DFT results

PET-MAD-S 1.6 (machine-learned potential) run on Rb2SbBr6 [Fm-3m], (111) surface, 18.4 Å film finished: surface energy = 0.09 J/m2
PET-OMat-S (machine-learned potential) run on PbGeCSi [R3m], (11-20) surface, 5.7 Å film finished: surface energy = 0.90 J/m2
PBE run on (100)-oriented Sr2InSbN4 surface [C2/m], 17.4 Å film finished: surface energy = 1.56 J/m2
PBE+D4 run on (001)-oriented pyrite-type gold diantimonide surface, 6.7 Å film (remark: doubtful: it includes the strain energy of another functional's geometry) finished: surface energy = 0.77 J/m2
PET-OMAD-S (machine-learned potential) run on (110)-oriented AuIn surface [P4/mmm], 10.7 Å film finished: surface energy = 0.46 J/m2
PBEsol run on ScInN2 [P3m1], (11-20) surface, 7.1 Å film finished: surface energy = 1.55 J/m2
PBEsol run on (010)-oriented Nb4As3P surface [Cm], 5.1 Å film finished: surface energy = 2.65 J/m2
PBEsol run on (010)-oriented Pt4GeSi surface [C2/m], 6.0 Å film (remark: doubtful: it includes the strain energy of another functional's geometry) finished: surface energy = 1.77 J/m2
LDA run on titania(B) [C2/m], (001) face, 19.0 Å film finished: surface energy = 0.85 J/m2 [experimental value: TiO2 (rutile, P42/mnm): mean surface energy = 2.2 J/m² (anhydrous surface)]
SCAN run on aluminum nitride (AlN) [Fm-3m], (110) face, 5.7 Å film finished: surface energy = 3.43 J/m2
PBE run on (110)-oriented SnGeO4 surface [I4_1md], 6.9 Å film (remark: doubtful: it includes the strain energy of another functional's geometry) finished: surface energy = 0.78 J/m2
PBE run on PdSbTe [P213], (001) surface, 13.3 Å film finished: surface energy = 0.39 J/m2
PBE run on CoCu [C2/m], (100) surface, 8.2 Å film finished: surface energy = 1.53 J/m2
PET-MAD-S 1.6 (machine-learned potential) run on InGaSb2 [P3m1], (11-20) surface, 9.1 Å film finished: surface energy = 0.42 J/m2
PET-OMat-S (machine-learned potential) run on indium (In) [R-3m], (0001) face, 22.7 Å film finished: surface energy = 0.25 J/m2 [experimental value: In (I4/mmm): mean surface energy = 0.63 J/m² (generally measured just below the melting point)]
WC run on bismuth(III) selenide (Bi2Se3) [Pnma], (100) face, 17.5 Å film (remark: doubtful: it includes the strain energy of another functional's geometry) finished: surface energy = 0.14 J/m2